Computed values

| Compound | Symmetry | System | Functional | Remark | Result | experimental value |
|---|---|---|---|---|---|---|
| Rh₄Ru | C2/m, no. 12 | - | r2SCAN+rVV10+SOC | - | density of states within about 0.4 eV of the Fermi level 1.161 states/eV per atom | - |
| InCs₃F₄ | R3m, no. 160 | - | r2SCAN | - | bulk modulus 21 GPa | - |
| BiRu₂O₆(112̄0) slab | P3̄1m, no. 162 | thickness t = 10.4 Å | r2SCAN | - | density of states within about 0.2 eV of the Fermi level 0.740 states/eV per atom | - |
| SnSe | P21/m | - | r2SCAN+rVV10 | - | hole mass (harmonic mean over directions) 0.131 m_e | SnSe (orthorhombic, distorted NaCl, Pnma): hole mass 0.15 m_e |
| MoPAs | C2/m, no. 12 | - | LDA | - | density of states within about 0.2 eV of the Fermi level 0.272 states/eV per atom | - |
| Cd₂Mg₂S₃Te | R3m, no. 160 | point defect V_Te⁰, vs. pure elements, 32 atoms/cell | LDA | doubtful: it includes the strain energy of another functional's geometry | formation energy 2.88 eV | - |
| Cu₄NiCo₃ | Fmm2, no. 42 | - | PET-OMat-S (machine-learned potential) | - | shear modulus (Hill average) 55.69 GPa; Young's modulus (Hill average) 150.4 GPa; highest zone-centre vibration of the computed cell 269.6 cm⁻¹; energy of mixing from NiCu and CoCu in the Pmma structure 13.23 meV/atom; Poisson's ratio (Hill average) 0.351; longitudinal speed of sound in a polycrystal 5.203 km/s | - |
| Sn₅Ge₆C | Cm, no. 8 | - | r2SCAN | - | density of states within about 0.4 eV of the Fermi level 0.109 states/eV per atom | - |